Nb3Au (Cmmm), 197Au Mössbauer spectroscopy
functional: r²SCAN
quadrupole splitting (Au): -1.91 mm/s
field gradient Vzz (Au): -16.6 ×10²¹ V/m²
field gradient's asymmetry (Au): 0.74

RhIrGa2 (P4/mmm), 193Ir Mössbauer spectroscopy
functional: r²SCAN
quadrupole splitting (Ir): 0.10 mm/s
field gradient Vzz (Ir): 0.68 ×10²¹ V/m²
field gradient's asymmetry (Ir): 0.00

La2IrPd3Sb4 (P-4m2), 193Ir Mössbauer spectroscopy
functional: r²SCAN
quadrupole splitting (Ir): -1.70 mm/s
field gradient Vzz (Ir): -11.0 ×10²¹ V/m²
field gradient's asymmetry (Ir): 0.00

Mg3TiIr4 (P4/mmm), 193Ir Mössbauer spectrum
functional: r²SCAN
quadrupole splitting (Ir): -0.68 mm/s
field gradient Vzz (Ir): -4.40 ×10²¹ V/m²
field gradient's asymmetry (Ir): 0.05

Ba4Ag5Au2 (P2/m), 197Au Mössbauer spectroscopy
functional: r²SCAN
quadrupole splitting (Au): 2.79 mm/s
field gradient Vzz (Au): 26.1 ×10²¹ V/m²
field gradient's asymmetry (Au): 0.20

Zr3NiIrAuZn3 (P-6), 197Au Mössbauer spectroscopy
functional: r²SCAN
quadrupole splitting (Au): 2.02 mm/s
field gradient Vzz (Au): 19.0 ×10²¹ V/m²
field gradient's asymmetry (Au): 0.00

Ca2IrInN (P4/mmm), 193Ir Mössbauer spectroscopy
functional: r²SCAN
quadrupole splitting (Ir): -6.00 mm/s
field gradient Vzz (Ir): -38.9 ×10²¹ V/m²
field gradient's asymmetry (Ir): 0.00

La4Ni2Au (Cc), 197Au Mössbauer spectroscopy
functional: r²SCAN
quadrupole splitting (Au): 2.74 mm/s
field gradient Vzz (Au): 24.4 ×10²¹ V/m²
field gradient's asymmetry (Au): 0.60

AuSn4Se2S (P2/m), 197Au Mössbauer spectrum
functional: r²SCAN+rVV10
quadrupole splitting (Au): -1.49 mm/s
field gradient Vzz (Au): -13.1 ×10²¹ V/m²
field gradient's asymmetry (Au): 0.69

EuAuCd (Pnma), 197Au Mössbauer spectroscopy
functional: r²SCAN
quadrupole splitting (Au): 2.46 mm/s
field gradient Vzz (Au): 21.4 ×10²¹ V/m²
field gradient's asymmetry (Au): 0.74

C8H20AuF6N4P (C2/m), 197Au Mössbauer spectroscopy
functional: r²SCAN+rVV10
quadrupole splitting (Au): -10.66 mm/s
field gradient Vzz (Au): -100 ×10²¹ V/m²
field gradient's asymmetry (Au): 0.09

Ag3AuF8 (C222), 197Au Mössbauer spectroscopy
functional: r²SCAN
quadrupole splitting (Au): -3.17 mm/s
field gradient Vzz (Au): -29.8 ×10²¹ V/m²
field gradient's asymmetry (Au): 0.08

Cs3Ir2H9 (P63/mmc), 193Ir Mössbauer spectroscopy
functional: r²SCAN
quadrupole splitting (Ir): -3.22 mm/s
field gradient Vzz (Ir): -20.9 ×10²¹ V/m²
field gradient's asymmetry (Ir): 0.00

BiAuO3 (Pbcm), 197Au Mössbauer spectrum
functional: r²SCAN
quadrupole splitting (Au): 2.08 mm/s
field gradient Vzz (Au): 19.6 ×10²¹ V/m²
field gradient's asymmetry (Au): 0.16

V7Ir (I4/mmm), 193Ir Mössbauer spectroscopy
functional: r²SCAN
quadrupole splitting (Ir): 0.86 mm/s
field gradient Vzz (Ir): 5.55 ×10²¹ V/m²
field gradient's asymmetry (Ir): 0.00

CuAuTe2Se2 (P2/c), 197Au Mössbauer spectroscopy
functional: r²SCAN
quadrupole splitting (Au): 2.33 mm/s
field gradient Vzz (Au): 21.7 ×10²¹ V/m²
field gradient's asymmetry (Au): 0.30